Computed values

With PBE0-D3(BJ), we obtain for the gas-phase reaction Co(C2Me2)(CO)2(NO) → Co(CO)2(NO) + butyne (C2Me2: 2-butyne, butyne: 2-butyne) (remark: this method missed its lab check; the functionals disagree widely) a bond dissociation energy at 298 K (as an enthalpy) of 91.8 kJ mol⁻¹ and a reaction entropy at 298 K and 1 bar of 166 J/(mol K). Calculations on an O vacancy with added 2 H near the interface of amorphous HfO2 on amorphous SiO2 (0.3 Å into the amorphous HfO2 from interface 1) with r2SCAN (remark: one site in one model; not checked against measurements) yield a −ΔE for the capture of 2 free H atoms, with q = +1 before and after capture of 4.19 eV, a −ΔE for the capture of 2 free H atoms, with q = 0 before and after capture of 5.32 eV and a total energy gain from adding 2 free H atoms, with the Fermi level at the bottom of the conduction band of amorphous HfO2 of 6.82 eV. Calculations on a surface Si atom (bonded to 3 Si, and to O of the adsorbate; 0.3 Å below the adsorbate-free surface's top heavy atom) beside the adsorbed product of the step MoO2Cl2 → MoO2Cl* + Cl* on Si(100)-p(2×2) (clean, buckled dimers) (coverage 0.85 × 10¹⁴ cm⁻²) with r²SCAN on r²SCAN+rVV10 geometries (remark: the product may have lower forms) yield a ground-state q_Bader(Si) of 0.85 e. With PBEsol ΔSCF on r²SCAN+rVV10 geometries, we obtain for a C atom (bonded to H and 2 C, and to Ir of the surface) of intact adsorbed hexafluoroacetylacetone (enol) on clean Ir(111) (coverage 0.98 × 10¹⁴ cm⁻²) (remark: not checked against measurements) a core-level C 1s binding-energy shift (relative to C bonded to H and 2 C in gaseous Hhfac, after adding the adsorbate-free surface's work function) of -1.68 eV.